| formula | symmetry | case | functional | lowest optical phonon at the zone centre (negative if imaginary) [cm⁻¹] |
|---|---|---|---|---|
| NiCuZn₂ | No. 47 | (010) in-plane biaxial strain of -1.2% | PET-OMat-S (machine-learned potential) | 124.3 |